monoclinic Ga2Al3P2As3 [Cm] by PBEsol -> density 3.865 g/cm3, ⟨dNN⟩ 2.392 Å, unit cell dimension a 13.10 Å, lattice constant b 3.954 Å, c-axis length 9.671 Å, conventional unit cell angle β 119.6 deg
perovskite KZnF3 [Pm-3m] by PBEsol (remark: doubtful) -> hole conductivity effective mass (directional harmonic mean) 1.099 m_e
Ga7AlSe5S3 [P3m1] by rev-vdW-DF2 -> average electron effective mass 0.15 m_e
cubic PtPdTa6 [Pm-3], -1.6% uniaxial strain along [111] by SevenNet-0 (machine-learned potential) -> total energy per atom referenced to zero strain 0.970 meV/atom, applied uniaxial stress (σ > 0 for tension) -1.094 GPa
triclinic gallium niobate (GaNbO4) [P1], P1 order with 59% unlike pairs by r2SCAN -> ΔE relative to the C2/m configuration 93.31 meV/atom
orthorhombic CuZn7 [Fmmm], -1.5% biaxial strain in the (010) plane by r2SCAN -> volume per atom 13.6 Å^3/atom
Ba4YBiO8 [Cmmm], on the lattice of Ba4YSbO8 by HSE06 -> ⟨dNN⟩ 2.233 Å, mean Bi-site bond distance (CN = 6) 2.067 Å
rhombohedral La2CaSiO6 [R-3] by PBEsol -> hole conductivity effective mass (directional harmonic mean) 1.439 m_e, Voigt–Reuss–Hill shear modulus 55.98 GPa, VRH Young's modulus 149.8 GPa, stiffness matrix element C11 251.9 GPa, stiffness matrix element C12 106.5 GPa
monoclinic NbVCN [C2/m] by r2SCAN -> electronic density of states near the Fermi level (within about 0.2 eV) 0.358 states/eV per atom
cubic Cs3SO4H [P-43m], -1% uniaxial strain along [111] by HSE06 -> average electron effective mass 0.54 m_e
monoclinic PtHfO4 [C2/m] by RPA@r2SCAN -> relative energy vs. the I41md polymorph 166.8 meV/atom
ZrNbRu2Co2 [Imm2] by OFR2 -> electronic density of states near the Fermi level (within about 0.2 eV) 1.179 states/eV per atom
trigonal TiSn2S6 [P-31m] by optPBE-vdW (remark: doubtful: the gap is so narrow that the bands may be crossed or inverted) -> calculated band gap 0.08 eV
tetragonal NiCuDyGe2 [I-4m2], -1.5% uniaxial strain along [100] by PBEsol -> electronic density of states near the Fermi level (within about 0.2 eV) 1.851 states/eV per atom, spin polarization near the Fermi level -75.61 %, maximum spin magnetic moment on a single atom 4.649 Bohr magnetons, total energy per atom referenced to zero strain 1.415 meV/atom, applied uniaxial stress (σ > 0 for tension) -2.003 GPa
cubic perovskite rubidium calcium hydride by HSE03 -> calculated band gap 4.22 eV
PbFI, atomically thin sheet, -1% uniaxial strain in its plane, at right angles to a shortest lattice vector by LDA -> ionization energy 6.64 eV